Simulation summary

Task: estimate the r2SCAN+D3(BJ) result for LaBrI2 (space group Cmcm, no. 63).
Answer: ΔHf -2.21 eV/atom

Task: estimate the r2SCAN meta-GGA result for Mo5Ru3 (space group Cmmm, no. 65).
Answer: ΔHf 0.17 eV/atom

Task: estimate the TM result for Al4BN5 (space group R3m, no. 160) (remark: doubtful: it includes the strain energy of another functional's geometry).
Answer: ΔHf -1.19 eV/atom

Q: What does r2SCAN+D3(BJ)+SOC give for HfRh2Zn (space group Fm-3m)?
A: The ΔHf is -0.91 eV/atom.

Q: What does MS2 give for BaCdBiF (space group P4/nmm, no. 129) (remark: doubtful: it includes the strain energy of another functional's geometry)?
A: The ΔHf is -1.73 eV/atom.

Task: estimate the SCAN result for BeCu2I4 (space group I-42m, no. 121) (remark: doubtful: it includes the strain energy of another functional's geometry).
Answer: ΔHf -0.51 eV/atom

Task: estimate the PET-OMat-S (machine-learned potential) result for Cu3Mn (space group R-3m, no. 166) (remark: not the ground state).
Answer: ΔHf 0.15 eV/atom

Q: What does WC give for VNi (space group Cmmm, no. 65)?
A: The ΔHf is -0.14 eV/atom.

Q: What does HSE06 hybrid DFT give for VCuPd2 (space group I-4m2, no. 119)?
A: The ΔHf is -0.37 eV/atom.

Task: estimate the MACE-MPA-0 (machine-learned potential) result for ZrCuGe2 (space group P4/nmm, no. 129).
Answer: ΔHf -0.49 eV/atom

Q: What does PET-OMAD-S (machine-learned potential) give for CsRbAlGaS4 (space group C2)?
A: The ΔHf is -1.19 eV/atom.

Q: What does DFT (PBEsol) give for Cd4ZnO5 (space group I4, no. 79)?
A: The ΔHf is -1.10 eV/atom.

Task: estimate the DFT (PBEsol) result for NiMo3Se8 (space group R-3, no. 148).
Answer: ΔHf -0.22 eV/atom

Q: What does HSE06 hybrid DFT give for Si5Ge3 (space group P1)?
A: The ΔHf is 0.19 eV/atom.

Q: What does DFT-LDA give for Sc2SbTe (space group P4/mmm, no. 123)?
A: The ΔHf is -1.19 eV/atom.

Q: What does HSE06 hybrid DFT give for Mg4AuAg2 (space group R-3m) (remark: doubtful: it includes the strain energy of another functional's geometry)?
A: The ΔHf is -0.27 eV/atom.

Q: What does r2SCAN meta-GGA give for CdAlB4 (space group Immm, no. 71)?
A: The ΔHf is 0.32 eV/atom.

Q: What does r2SCAN+D3(BJ) give for Hf2ZrS5Se (space group Cm, no. 8)?
A: The ΔHf is -1.83 eV/atom.

Q: What does LAK give for AlAgZn (space group P-6m2)?
A: The ΔHf is 0.20 eV/atom.

Task: estimate the rev-vdW-DF2 result for PbHgS2 (space group Amm2, no. 38).
Answer: ΔHf -0.29 eV/atom

Task: estimate the PET-OMat-S (machine-learned potential) result for ZnCdInPN4 (space group Pc, no. 7).
Answer: ΔHf -0.21 eV/atom

Task: estimate the SevenNet-0 (machine-learned potential) result for FeNiAs (space group P-62m, no. 189) (remark: not the ground state).
Answer: ΔHf -0.16 eV/atom

Q: What does DFT-LDA give for MgZn2Se2Te (space group Cmc21) (remark: doubtful: it includes the strain energy of another functional's geometry)?
A: The ΔHf is -0.73 eV/atom.

Task: estimate the HSE06 hybrid DFT result for TiMo2RuN2 (space group Imm2, no. 44).
Answer: ΔHf -0.50 eV/atom